DFT results

At the r2SCAN+rVV10 level, Bi2Sb2SeTe5 (space group C2/m) shows a calculated minimum vertical band gap of 0.277 eV.